DFT results

According to PBEsol on r²SCAN geometries, silicon at the titanium position in cubic RuTi (Pm-3m) (remark: not checked against measurements) has a dissolution energy of Si with elemental bulk Si and Ti as reference states of -0.40 eV.